Computed values

Compound; Functional; Mo-I separation at the saddle point for the dissociating bond [Å]; d(I–H) at the transition state for the incipient bond [Å]; Magnitude of the imaginary vibrational wavenumber at the saddle point, slab kept rigid [1/cm]; net Bader charge of the adsorbate at the transition state [e]; Zero-point energy correction to the forward activation energy [eV]
MoI* + H* -> Mo* + HI* on molybdenum(111); rev-vdW-DF2; 3.80; 1.79; 308; -0.35; -0.06